Computed values

Sr-doped α-PbO₂-type TiO₂ (1 Sr_Ti + 1 V_O per 12 f.u.), lowest arrangement found, stress-free; r²SCAN+rVV10 (remark: this method missed its lab check; the rutile cell is probably only metastable; the rutile cell is partly reconstructed; the rutile cell can't hold a distortion that may lower it; the α-PbO2-type cell is partly reconstructed; these methods wrongly put other TiO2 phases below rutile; the α-PbO2-type cell's phonons weren't tested); relative phase energy E − E(rutile): -22.8 meV per formula unit
[CrO₂(C₂O₄)(H₂O)] dissolved in water, distorted trigonal bipyramidal, singlet, ligand bound by 2 carboxyl O; ligand, in any protonation state: oxalate; ωB97M-V/SMD//B3LYP-D4 with no outer waters; WBI_min(Cr–O_carboxyl): 0.50; highest Cr–O(carboxyl) Wiberg bond order: 0.57; WBI_min(Cr–O_oxo): 1.93; greatest Wiberg BO of any Cr–oxo bond: 1.94; Cr–OH2 Wiberg bond index: 0.33
bare siloxane-terminated α-quartz SiO₂(0001), reaction ZrCl4 → ZrCl3* + Cl* (dissociative adsorption), 1.44 nm² cell; r²SCAN+rVV10 (remark: another bond may react more easily; may be largely strain); change in the outward cell dipole on forming the adsorbed products, relative to the surface before the step: -0.56 e Å
luzonite Ga3AlAs4 (space group P-43m), Sb on As's site, an ordered alloy, with the pure elements as reservoirs; rev-vdW-DF2 with HSE06 band edges (remark: not checked against measurements); formation energy ΔE_f with the Fermi level at the center of the bandgap: 0.83 eV; stable charge state q at midgap E_F: 0.00 e
vacant O site with SH introduced, near the interface of amorphous Al₂O₃ on amorphous InGaZnO₄, 0.2 Å into the amorphous InGaZnO4 from interface 1; hybrid DFT (HSE06) (remark: one site in one model; a lower structure may be missing; the passivant doesn't stay bonded at the defect; an unsure charge correction; not checked against measurements); E_b vs. free SH radical (E_F = E_VBM of a-InGaZnO₄, positive if bound): 7.44 eV; SH binding energy E_b (vs. free radical, positive = bound, E_F at a-InGaZnO₄ midgap): 3.51 eV
O vacancy with added NH near the interface of nitrided SiO2 on the polar faces of 4H-SiC, 0.9 Å into the amorphous SiO2 from interface 1, the Si face, (0001), of 4H-SiC against nitrided SiO2; hybrid DFT (HSE06) (remark: one site in one model; the passivant doesn't stay bonded at the defect; includes a wider rearrangement of the stack; not checked against measurements); passivation reaction energy (negative if exothermic) exchanging atoms with N2 molecules and H2 molecules (Fermi level at mid-gap of 4H-SiC): -2.99 eV; passivation reaction energy (negative if exothermic) from NH3, releasing H2 (Fermi level at mid-gap of 4H-SiC): -1.88 eV
the aqueous conversion of [Cu(C5H10NO2S)(H2O)3]⁺ (octahedral, doublet, ligand bound by 1 amine N, 1 carboxyl O and 1 thioether S) to [Cu(C5H10NO2S)(H2O)2]⁺ (square pyramidal, doublet, ligand bound by 1 amine N, 1 carboxyl O and 1 thioether S), balanced by liquid water; ligand, in any protonation state: L-methioninate; LC-ωPBE-D3(BJ)/SMD//B3LYP-D4 with no outer waters (remark: not checked against measurements); standard-state Gibbs free energy change (25 °C): -6.5 kJ/mol
MoSi2 (space group I4/mmm), neutral Si vacancy, removed Si referred to the pure element; PBEsol on rescaled r²SCAN geometries (remark: not checked against measurements; vacancy energies converge slowly with the cell's size in this crystal); E_f: 2.6 eV
ditantalum nitride (space group P-31m, #162), vacancy-mediated Sb diffusion, on Ta's site, paired with a vacancy of Ta; optB86b-vdW on r²SCAN geometries (remark: not checked against measurements; the host rearranges differently round the pair and the lone vacancy); impurity–vacancy binding energy (positive if attractive): 1.39 eV
the reaction SiHCl3* → SiCl3* + H* on Si-terminated tetragonal WSi2(112) precovered with 6.4 Br per nm², 1.24 nm² cell; r²SCAN+rVV10//rev-vdW-DF2 (remark: the same calculation in rev-vdW-DF2 missed its lab check on clean surfaces' barriers; the surface itself rearranges; the layer has a lower arrangement that the search missed; the barrier may be too high, as the path starts above the reactants' lowest state; the layer rearranges into a higher form than its reference, and a lower one may exist); activation barrier relative to the adsorbed reactant: 1.70 eV
unmodified AlN (10-10) surface, ordered monolayer of the sulfonic acid C4H10O3S (R-SO3H → RSO3* + H*, R = butyl, H* on a surface anion), 2.59 molecules per nm², 2 per cell; rev-vdW-DF2; number of gauche defects in the tails: 0 per cell; average number of bonds formed with the substrate: 2 per molecule; mean d(O_mol–Al_surf): 1.87 Å
the gas-phase abstraction Cu(P(CH3)3)Cp + H → Cu(P(CH2)(CH3)2)Cp + H2; ωB97M-V//ωB97X-D3(BJ) (remark: this method missed its lab check on transition metals' reaction enthalpies); Δ_rH(298 K): -9.5 kJ/mol; ΔG_rxn (100 °C, 1 bar): -21.2 kJ/mol; ΔG_rxn (200 °C, 1 bar): -24.6 kJ/mol; ΔG_rxn (300 °C, 1 bar): -28.1 kJ/mol; ΔG_rxn (400 °C, 1 bar): -31.7 kJ/mol
O_i near the SiO₂/Si(001) interface at a biaxial strain of ε = +1.5%, 0.5 Å into the Si from interface 1, bonded to 2 Si at charge 0, Fermi level at the VBM of Si, against O2 molecules; DFT (r2SCAN) (remark: one site in one model; includes a wider rearrangement of the stack; the defect moves or rebonds away from this site; not checked against measurements); formation energy (q = 0): -4.58 eV
amorphous Ga-Zn mixed oxide with a molar Ga-to-Zn ratio of 1:5, Zn atom (bonded to 4 O; 3.34 Å from the defect) at an O vacancy holding one H (charge +1; as H on metal; the missing O was bonded to 2 Ga and 1 Zn; nearest metals Ga at 1.7 Å, Zn at 2.0 Å, Ga at 2.9 Å, Zn at 3.1 Å and Ga at 3.4 Å); DFT (r2SCAN) (remark: not checked against measurements; a learned potential made the glass; without the cell's charged background, about 0.2 eV higher per unit of positive charge; with the core hole its sign may differ); initial-state Zn 1s core-level binding energy shift relative to the Zn average in the defect-free film: 0.18 eV; Zn 1s binding energy shift without final-state effects, relative to the same atom in the absence of the defect: 0.05 eV
monoclinic gallium oxide, pair made of the Ga vacancy and O-site S, on the Ga site with 4 O neighbours at a mean 1.84 Å and the O site with 3 Ga neighbours at a mean 1.87 Å, net spin 0 μB at charge +3 and 1 μB at charge +2; HISS (remark: it has rearranged away from the named sites; the same atoms are lower as another defect; one charge is never the lowest (negative U); the host also self-traps holes; such barriers missed their lab check, and real ones can be far lower); classical h⁺ capture barrier (CCD curve crossing, q_initial = +2): 1.12 eV
4H-silicon carbide, C-site Se, 4H polytype, charge 0, on the C site with 4 Si at 1.88 to 1.90 Å, atom: Si with 3 C at 1.86 Å, 1 Se at 2.47 Å and 3 Si at 2.50 to 2.51 Å, 2.5 Å from the defect; r²SCAN ΔSCF (remark: such values missed their lab check; the frozen core may make Si's shifts 10 to 20% too large); Si 2p core-level shift relative to the same site in the perfect crystal: -1.07 eV; Si 2p core-level shift with respect to the site-averaged pristine bulk value: -1.09 eV; initial-state contribution to the Si 2p core-level shift relative to the same site in the perfect crystal: -0.59 eV; final-state term of the Si 2p CLS (referenced to the equivalent site in the defect-free bulk): -0.48 eV
a-La₂Si₂O₇, reaction Si-O + CH3OH → Si-OCH3 + H-O of one molecule with one Si-O bond, at one 1.62 Å bond picked for a low transition state, with the attacked Si bonded to 4 O, and the leaving O to 1 Si and 2 La at angles of 85° and 125° to the bond; rev-vdW-DF2 on r²SCAN+rVV10 geometries (remark: barely checked against measurements; a learned potential made the glass; other bonds change too; probably about 0.2 eV too low, to judge by coupled cluster on molecules; the search is unsure in glasses with a metal); energy of the transition state with respect to the separated reactants (free molecule and glass): 0.08 eV
cubic boron arsenide (space group F-43m, #216), B-site Ni, net spin 3 μB at charge 0 and 2 μB at charge -1; DFT (r2SCAN) (remark: the carrier changes its orbital on the way; such barriers missed their lab check, and real ones can be far lower); electron capture barrier from Marcus theory (initial charge state 0): 0.77 eV; Marcus hole-capture barrier, q = -1: 0.28 eV
C diffusion along the Σ11 symmetric tilt grain boundary of fcc Ag with boundary plane (113) and tilt axis [1-10]; RPBE (remark: the same calculation in r2SCAN missed its lab check); segregation energy relative to the most stable site in bulk Ag (negative = favourable): -0.18 eV
Al₂O₃ film on a cation-terminated (001) In₀.₅Ga₀.₅As substrate, Ga dangling bond (backed by two As and one O) with added F (charge 0; 0.1 Å into the In0.5Ga0.5As from the interface; nearest its centre are F at 0.9 Å, Ga at 0.9 Å and O at 2.4 Å) in a stack; PBEsol on HSE06 geometries (remark: atoms' shifts narrowly missed their lab check; one small model of the interface; the alloy is an ordered stand-in); defect-induced Ga 2p BE shift in the initial-state approximation (one atom, 0.9 Å from the defect center): -0.08 eV; defect-induced O 1s BE shift in the initial-state approximation (one atom, 2.4 Å from the defect center): 0.07 eV; defect-induced As 3d BE shift in the initial-state approximation (one atom, 2.8 Å from the defect center): 0.05 eV; defect-induced As 3d BE shift in the initial-state approximation (one atom, 2.9 Å from the defect center): 0.05 eV; defect-induced O 1s BE shift in the initial-state approximation (one atom, 3.2 Å from the defect center): -0.10 eV; defect-induced Al 2p BE shift in the initial-state approximation (one atom, 3.2 Å from the defect center): 0.00 eV
wet-etch step in which aqueous H₂O₂ breaks the Ge-O bond of the GeO cluster model Ge(OH)-OGeOH while keeping its own O-O bond, 3 further explicit waters, etchant at 1 mol/L, associative path; ωB97M-V/SMD//B3LYP-D4 (remark: this method missed its lab check); contribution of the gas-phase electronic energy to Δ‡G at T = 25 °C: 79.9 kJ/mol; continuum solvation contribution to the Gibbs energy of activation at 25 °C: -27.3 kJ/mol; contribution of the zero-point energy change to the free energy of activation at 25 °C: -18.0 kJ/mol; thermal enthalpy correction to ΔG‡ (excluding ZPE) at 25 °C: -2.9 kJ/mol; −TΔS contribution to ΔG‡ at 25 °C: 5.0 kJ/mol
N on O's site in amorphous In-Ga-Zn oxide (In:Ga:Zn = 2:3:1), at an O site originally bonded to Ga at 1.98 Å, In at 2.14 Å, In at 2.20 Å, In at 2.28 Å; DD-PBE0 (remark: a learned potential made the glass; not checked against measurements, and a related check on crystals missed; one site in one model); trap depth E_c − E_t (+/-): 0.94 eV; trap level E_t − E_v (+/-): 2.54 eV
the reaction (CH3)2NNH2* → CH3N(CH2)NH2* + H* on Ir(111) precovered with 1.9 hfac per nm², 1.61 nm² cell, hfac: hexafluoroacetylacetonate; harmonic transition-state theory on rev-vdW-DF2 (remark: this method missed its lab check on clean surfaces' barriers; any barrier to entering the layer is left out; may be too fast, as any rise to the separated fragments isn't counted); log10 of the reactive sticking coefficient at 300 °C, neglecting site blocking by the layer: 0.0
m-hafnium oxide, pair made of Hf-site Nb and O-site N, charge +1, spin 1/2, on the O site with 3 Hf at a mean 2.08 Å, about C1 symmetry, nucleus: O with 3 Hf at 2.02 to 2.16 Å, 2.8 Å from the atom with the most spin; PBEsol on HSE06 geometries (remark: this charge is never the stable one); Fermi contact hyperfine coupling a_iso of ¹⁷O: -7.74 MHz; anisotropic ¹⁷O hyperfine coupling constant b (A∥ = a + 2b): -6.41 MHz; eQV_zz/h at the ¹⁷O nucleus: 0.80 MHz; site spin magnetisation (Voronoi-cell integration): 0.040 electrons
wurtzite ZnO (space group P63mc), P on O's site, charge 0, Cs symmetry, local vibrational mode: the highest of 3, in a phonon gap; PBEsol at r²SCAN's lattice (remark: its lab check passed, but had no case like this; may depend on the cell's size and k-points); harmonic wavenumber: 345 cm-1
interstitial silicon near the interface of SiO₂ on Si₃N₄, 2.3 Å into the amorphous Si3N4 from interface 1, bonded to 2 N at charge +2, bonded to 1 N + 3 Si at charge -2; hybrid DFT (HSE06) (remark: one site in one model; its rebonding leaves an atom further out short of a bond); total spin moment in charge state +1: 1 μB; minimum bond length at the Si atom (Si–N bond), charge state +1: 1.772 Å; IAO partial charge on Si (charge state +1): 0.74 e; largest atomic Hirshfeld spin population, on Si, charge state +1: 0.36 μB
In-site-doped InGaZnO₄ (R3m, Nb/(Nb + In) = 6.25 at.%, N_Nb = 7.7×10²⁰ cm⁻³), crystal with Ga and Zn in separate layers, periodic array of neutral dopants, at the undoped r2SCAN lattice, site symmetry 3m, no spin-orbit coupling; TASK on r²SCAN geometries (remark: not checked against measurements; another form is close in energy, and other methods may prefer it; dopant states pin the Fermi level, so the carrier count is an estimate); ⟨E⟩ − E_VBM of the lowest minority-spin Nb d conduction-band level: 4.31 eV; bottom of the lowest Nb d level in the minority-spin channel of the conduction band, relative to the valence band maximum: 4.26 eV; top of the lowest Nb d level for minority spin inside the conduction band, VBM-referenced: 4.39 eV; occupancy of the lowest Nb d level in the conduction band, minority spin: 0.0 %; fraction on Nb of the lowest Nb d level in the minority-spin conduction band: 71 %
Si(001)-(2×1) slab with the remaining surface sites passivated by hydrogen, gain peak (mostly the symmetric Ge-H stretch of GeH3 bonded to Ge) in the infrared difference spectrum (after less before, reacting groups only, field normal to the surface, 20 cm-1 line width) of the step Ge2H6(g) → GeH3* + GeH3* (at the two atoms of one dimer (bare Si and bare Ge)), 2.4 nm² cell; r²SCAN+rVV10 (remark: not checked against measurements; the product may have lower forms); IR intensity gain per cell, expressed as a single line of equal peak height: 58 km/mol
amorphous In-Ga-Zn oxide (In:Ga:Zn = 1:4:1), O atom (neighbours Ga at 1.90 Å (which has 4 O), Zn at 1.92 Å (4 O), Ga at 1.95 Å (5 O), Zn at 2.40 Å (4 O); 2.44 Å from the defect) at interstitial H (charge -1; as H on metal; nearest metals Ga at 1.7 Å, Zn at 1.9 Å, Zn at 2.6 Å, Ga at 3.1 Å and Ga at 3.3 Å); DFT (r2SCAN) (remark: such values missed their lab check; a learned potential made the glass; usually not the lowest form at this charge); C_Q(¹⁷O): 4.56 MHz; η_Q: 0.49
F-43m InSb containing 4.5×10²⁰ cm⁻³ of C_Sb defects (3.12% of Sb sites), periodic array of neutral dopants, at the undoped r2SCAN+rVV10 lattice, no spin-orbit coupling; TASK on r²SCAN geometries (remark: not checked against measurements); no. of itinerant holes per dopant atom: 1
CH₂CCH* → CHCCH* + H* on N/Ti-terminated TiN(100); harmonic transition-state theory on optB88-vdW//rev-vdW-DF2 (remark: the same calculation in rev-vdW-DF2 missed its lab check on barriers); log10 of the forward rate constant in s⁻¹ at 200 °C: -6.7; log10 of the forward rate constant in s⁻¹ at 300 °C: -3.3; log10 of the forward rate constant in s⁻¹ at 400 °C: -0.9; base-10 logarithm of the per-site reverse rate constant in s⁻¹ at 300 °C and unit coverages: 6.2
amorphous In-Ga-Zn oxide (In:Ga:Zn = 1:1:2), In atom (bonded to 4 O; to 5 O without the defect; 3.94 Å from the defect) at an O vacancy with one H 2.2 Å away (charge -1; as H on metal; the missing O was bonded to 2 Ga and 1 Zn; the metals nearest to the vacant site are Ga at 1.6 Å, Zn at 1.7 Å, Ga at 2.7 Å, Zn at 3.1 Å and Zn at 3.2 Å); DFT (r2SCAN) (remark: such values missed their lab check, which had only other elements; a learned potential made the glass; metals trap two of the electrons, and in HSE06 such forms are almost never as stable as charge +1; includes a lasting rearrangement of the glass); quadrupole coupling constant C_Q of ¹¹⁵In: -315 MHz; η_Q: 0.22